DFT results

| Compound | Space group | System | Functional | Remark | Result |
|---|---|---|---|---|---|
| rutile TiO$_2$ with 2 Ti replaced by Y and 1 oxygen vacancy in a supercell of 12 formula units | - | lowest in energy of the arrangements tried, relaxed to σ$_{ij}$ = 0, P1 space group, indexed on the ideal rutile cell with a ≤ b | r²SCAN+rVV10 | not checked against measurements; the rutile cell can't hold a distortion that may lower it | a-axis lattice constant 4.682 Å; b-axis length 4.687 Å; lattice parameter c 3.084 Å; formula-unit volume 33.75 Å3; maximum deviation from 90° of the angles between lattice vectors 4.3 ° |
| monoclinic (P21/c) Hf0.5Zr0.5O2 with Ca on 3.12% of the cation sites and compensating vacancies on 1.56% of the O sites | - | clamped to the polar phase's (001) plane at -3% biaxial strain, in its own lowest orientation, one quasi-random Zr16Hf15CaO63 cell | r²SCAN+rVV10 | not checked against measurements | shortest pseudocubic lattice parameter 4.894 Å; intermediate pseudocubic lattice parameter 5.095 Å; long-axis lattice parameter of the pseudocubic cell 5.407 Å |
| cubic silicon carbide (SiC) | F$\bar{4}$3m, cubic | Ti on Si's site at the extrinsic stacking fault on (111), q = 0 | PBEsol on r²SCAN geometries | not checked against measurements | segregation energy at the site closest to the fault plane (negative = bound) -0.057 eV |
| orthorhombic Hg$_2$K | Imma, orthorhombic | crystal structure from r²SCAN, cell edges a, b, c in order of increasing length | r²SCAN + spin-orbit coupling + Boltzmann transport with a constant relaxation time | the same calculation in r2SCAN missed its lab check on Hall coefficients for a constant mean free path | ordinary Hall coefficient for B ∥ a and ω$_{cτ}$ ≪ 1 at 295 K (R$_H$ < 0 for electrons) -4.09 ×10⁻¹⁰ m³/C; ordinary Hall coefficient R$_0$ at 295 K in a weak field parallel to b (negative for electron-like carriers) -1.97 ×10⁻¹⁰ m³/C; ordinary part of the weak-field Hall coefficient at 295 K for H//c (R$_H$ < 0 if electron-like) -2.39 ×10⁻¹⁰ m³/C; orientationally averaged weak-field ordinary Hall coefficient at 295 K -2.82 ×10⁻¹⁰ m³/C |
| porous organosilicate glass (SiCOH) with two methyl groups to three Si (modelled as Si27C18O45H54) | - | reaction Si-CH3 + HF → Si-F + CH4 of one molecule with one Si-CH3 bond, at one 1.84 Å bond picked as typical, with the attacked Si bonded to 3 O and 1 C, and the leaving C to 3 H and 1 Si at angles of 110°, 111° and 112° to the bond | transition-state theory on r²SCAN+rVV10 | not checked against measurements; the glass is a bond-switching model; no tunnelling or back reaction | log10 of the pre-exponential factor in s⁻¹ at 25 °C, including the zero-point contribution 13.2; log10 of the rate constant in s⁻¹ from the pre-reaction complex at 400 °C -1.9; log10 of the number of reactions per bond per second at 400 °C when equilibrated with the gas at 1 bar -5.0; log10 of the pre-exponential factor in s⁻¹ at 400 °C, including the zero-point contribution 12.3; log10 of the rate constant in s⁻¹ from the pre-reaction complex at 900 °C 3.8; log10 of the number of reactions per bond per second at 900 °C when equilibrated with the gas at 1 bar -0.5 |
| gas-phase negative ion formation via e⁻ + SiCl(NCO) → Si(NCO) + Cl⁻ | - | - | PBE0-D3(BJ)//ωB97X-D3(BJ) | not checked against measurements | thermochemical threshold at 0 K 0.86 eV |
| equilibrium [MoF$_5$(H$_2$O)](aq) + F⁻(aq) ⇌ [MoF$_6$]⁻(aq) + H$_2$O | - | - | r²SCAN-D4/SMD//B3LYP-D4 with no outer waters | the same calculation in ωB97M-V/SMD missed its lab check; the method's mean absolute error on like measurements is 8.8 log units | log K for binding at 25 °C 25.6 |
| cubic copper (Cu) | Fm$\bar{3}$m, cubic | jump of one solute Pd atom into a neighboring Cu vacancy, 2.53 Å hop along (0, 0.5, 0.5) in fractional coordinates | r2SCAN | not checked against measurements | energy barrier E$_b$ 0.90 eV |
| amorphous In-Ga-Zn-O (In:Ga:Zn = 1:2:1) | - | O atom (bonded to 2 Ga and 1 Zn; 3.69 Å from the defect) at an O vacancy (charge 0; the missing O was bonded to 2 Ga and 1 Zn; nearest metals Ga at 1.5 Å, Ga at 1.6 Å, Zn at 2.1 Å, Zn at 3.4 Å and Ga at 3.5 Å) | HSE06 on r²SCAN geometries | such values missed their lab check; a learned potential made the glass | ¹⁷O C_Q 6.29 MHz |
| amorphous Si3N4 with 4.3 NH2 and 4.3 NH per nm² | - | reaction N-H* + Mo(MeCp)(CO)2(NO) → N-Mo(CO)2(NO)* + MeCpH (Mo(MeCp)(CO)2(NO) = dicarbonyl(methylcyclopentadienyl)(nitrosyl)molybdenum), 1.16 nm² cell | rev-vdW-DF2//r²SCAN+rVV10 | not checked against measurements; its edge-sharing tetrahedra may be unusually reactive; one patch of a glass that a learned potential made; the slab has a lower form | reaction energy to the adsorbed products, relative to the separated reactants 0.42 eV; ΔE, separated reactants → separated products 0.68 eV; ΔE$_{rxn}$ (separated reactants → separated products, surface annealed) 0.37 eV; desorption energy of the gaseous by-product 0.26 eV |
| bulk MgCl2 | R-3m | etch reaction MgCl2(s) + 2 N2H4(g) → MgCl2(N2H4)2(g) | rev-vdW-DF2//r²SCAN+rVV10 | only r2SCAN+rVV10 has a lab check's verdict | energy of the overall reaction per atom removed -0.11 eV |
| monoclinic IGZO (InGaZnO$_4$) | P2/m, monoclinic | platinum dopant on a gallium site, Ga and Zn ordered in rows, charge +2, spin 1/2, about C1 symmetry, nucleus: Ga with 5 O at 1.85 to 2.17 Å, 3.45 Å from the atom with the most spin | r²SCAN on HSE06 geometries | - | ⁶⁹Ga quadrupole coupling constant 20.1 MHz; Voronoi atomic spin population ρ 0.010 electrons |
| c-[C(CH₃)(NCH₃)N(CH₃)SiH]* → SiHC(CH₃)(NCH₃)₂* on Ir(111) | - | - | harmonic transition-state theory on optB88-vdW//rev-vdW-DF2 | the same calculation in rev-vdW-DF2 missed its lab check on barriers; a bond is so stretched that an adsorbate may be little more than its pieces; only an estimate, as no saddle converged; a reactant or product has no intact minimum; further bonds break past the saddle | log10 of the forward rate coefficient in s⁻¹ at 200 °C -2.3; log10 of the forward rate coefficient in s⁻¹ at 300 °C 0.1; log10 of the forward rate coefficient in s⁻¹ at 400 °C 1.8 |
| slab of Pca2_1 Hf$_{0.5}$Zr$_{0.5}$O$_2$(111) in contact on both sides with the (111) surface of short-circuited palladium electrodes | - | 6 cation planes in the ordered alloy film, lattice mismatch taken up by straining the fcc palladium, sharp-interface monodomain model, polarization relative to the cubic fluorite parent | spin-polarized r²SCAN+rVV10 on geometries relaxed without spin | the same calculation in HSE06 missed its lab check | n-type SBH (polarization away from the interface) 2.34 eV; E$_C$ − E$_F$ at the interface that the polarisation points towards 2.17 eV; hole Schottky barrier height with polarization pointing away from the interface 2.25 eV; hole Schottky barrier height with polarization pointing toward the interface 2.43 eV |
| LiNbO3 | R3c | LiNbO3-type structure, in biaxial tension in (10-10), equal strains in the plane, free along its normal | r2SCAN | - | interatomic distance of the most elongated Li-O neighbor pair at 6.4% applied biaxial strain 2.491 Å; interatomic distance of the most elongated Li-O neighbor pair at 6.9% applied biaxial strain 2.565 Å; interatomic distance of the most elongated Li-O neighbor pair at 8% applied biaxial strain 2.712 Å; interatomic distance of the most elongated Li-O neighbor pair at 10% applied biaxial strain 2.949 Å |
| adsorbate-free monoclinic WO$_3$(001) surface | - | ordered monolayer of the thiol C11H24OS (R-SH → RS* + H*, R = 11-hydroxyundecyl, H* on a surface anion) | r²SCAN+rVV10 on rev-vdW-DF2 geometries | this kind of calculation missed its lab check; at one density or more, protons moved, so the layer isn't quite the equation's product | molecular surface concentration (1.84 or 3.69, whichever has the lower energy per molecule) 3.69 molecules/nm² |
| zinc-blende SiGe | - | selenium dopant on a silicon site, chemically ordered alloy, total spin moment of 1 μ_B in the +1 charge state and 0 μ_B in the 0 charge state | r2SCAN | such energies were too low in their lab check | vertical emission energy for radiative electron capture at charge state +1 0.24 eV; vertical defect-to-conduction-band transition energy, initial charge 0 0.28 eV; vertical optical emission energy, defect to valence band, charge 0 before capture 0.49 eV; vertical optical transition energy for hole ionization at q = +1 0.54 eV |
| amorphous In-Ga-Zn-O (In:Ga:Zn = 1:3:2) | - | Zn atom (bonded to 4 O; 3.60 Å from the defect) at an O vacancy holding two H (charge 0; as two H on metals; the missing O was bonded to 2 Ga and 1 Zn; nearest metals Ga at 1.7 Å, Zn at 2.0 Å, Ga at 2.0 Å, Ga at 3.1 Å and In at 3.4 Å) | HSE06 on r²SCAN geometries | such values missed their lab check; a learned potential made the glass | ⁶⁷Zn NQCC (C_Q) 24.5 MHz |
| charge-compensated Y-doped tetragonal Hf$_{0.5}$Zr$_{0.5}$O$_2$ (P42/nmc) with Y on 6.25% of cation sites and vacancies on 1.56% of O sites | - | ε$_{xx}$ = ε$_{yy}$ = 0% referred to the polar phase's (001) plane, this phase's own lowest-energy orientation, one SQS realization, Hf$_{15}$Zr$_{15}$Y$_2$O$_{63}$ | HSE06 on r²SCAN+rVV10 geometries | not checked against measurements; the tetragonal cell is distorted, and is tetragonal only on average | calculated band-gap energy (counting any defect levels) 5.78 eV |
| CH$_3$C(O)$_2$CC(CH$_2$)O adsorbed on the Mo(111) surface | - | - | optB88-vdW//rev-vdW-DF2 | the same calculation in rev-vdW-DF2 missed its lab check | formation energy referenced to gas-phase CH$_4$, H$_2$O and H$_2$ 2.23 eV |
| cubic diamond (carbon) | - | substitutional nickel, defect charge +1, spin moment 1 μ$_B$, phonon-electron scattering not included | HSE06 (partly with r²SCAN force constants) + T-matrix and Boltzmann transport | the same calculation in r2SCAN missed its lab check on dopants that give free carriers; leaves out scattering by the defect's spin or reorientation; rough, as its spin state depends on the k-points; rough, as a distortion around the defect is nearly unstable | lattice thermal conductivity at 300 K for a defect concentration of 1 × 10¹⁷ cm⁻³ 2550 W/m·K; κ$_L$ at 300 K with 1 × 10¹⁸ defects/cm³ 2230 W/m·K; lattice heat conductivity for 1 × 10¹⁹ defects per cubic centimeter at 300 K 1280 W/m·K; lattice thermal conductivity (LTC) with 1 × 10^20 defects/cm^3 at T = 300 K 318 W/m·K; lattice thermal conductivity (LTC) with 1 × 10^21 defects/cm^3 at T = 300 K 47.5 W/m·K |
| elementary step Ru(CH$_2$CHCHCH$_2$)(CO)* + * → Ru(CO)* + CH$_2$CHCHCH$_2$* on Ru(0001) | - | - | rev-vdW-DF2 | - | Ru-C bond length in the transition state (breaking bond) 3.20 Å; rigid-slab imaginary frequency at the first-order saddle point, given as a positive number 36 1/cm; net charge on the adsorbate at the saddle point (Bader partitioning) -0.56 e; ZPE correction to the forward barrier -0.04 eV |
| amorphous In-Ga oxide (In:Ga = 2:1) | - | In atom (neighbours O at 2.15, 2.17, 2.21, 2.30, 2.42, 2.46 and 2.58 Å; nearest metal In at 3.08 Å; 4.04 Å from the defect) at an O vacancy (charge +1; the missing O was bonded to 4 In; nearest metals In at 1.9 Å, In at 2.1 Å, In at 2.3 Å, In at 2.5 Å and Ga at 3.4 Å) | HSE06 on r²SCAN geometries | not checked against measurements; a learned potential made the glass; it may ionize in a larger cell; this method's Ga and In couplings were 30 to 70% too small in two measured radicals; the isotropic part lacks core polarization; this form is never the stable one in HSE06 | a$_{iso}$(¹¹⁵In) 174 MHz; smallest-magnitude principal value of the ¹¹⁵In hyperfine tensor 173 MHz; ¹¹⁵In hyperfine coupling tensor principal component (intermediate in magnitude) 174 MHz; ¹¹⁵In hyperfine coupling tensor principal component (largest in magnitude) 175 MHz |
| surface reaction CH$_2$NH(a) → CHNH(a) + H(a) on the Si termination of hexagonal MoSi$_2$(10$\bar{1}$1) | - | - | harmonic transition-state theory on optB88-vdW//rev-vdW-DF2 | the same calculation in rev-vdW-DF2 missed its lab check on barriers | log10 of the forward rate coefficient in s⁻¹ at 200 °C 2.8; log10 of the forward rate coefficient in s⁻¹ at 300 °C 4.6; log10 of the forward rate coefficient in s⁻¹ at 400 °C 5.9; log10 of the reverse rate constant in s⁻¹ at 300 °C, per site at unit coverages 3.0; common logarithm of the reaction probability per molecule striking the surface from the gas at 300 °C 0.0 |